First-principles data

- AuCa₂Ga in Fm-3m: DFT (r2SCAN) electronic DOS in a window of about ±0.2 eV centered on the Fermi energy 0.513 states/eV per atom, average vF 8.361 10⁵ m/s, isotropically averaged Drude plasma energy 6.495 eV, ⟨ρλ⟩ (orientational average) 10.36 10⁻¹⁶ Ω m²